Calculated properties

Task: estimate the r²SCAN with HSE06 band edges result for VPd3 on β-Ga2O3(100) (remark: this method failed its lab check).
Answer: Schottky barrier height for electrons 0.63 eV and Schottky barrier height for holes 3.56 eV

Q: What does r²SCAN+rVV10 give for a Bi(0001)/Nb2O5(100) (B-type pentoxide structure) stack?
A: The equilibrium interfacial distance d_0 is 2.64 Å.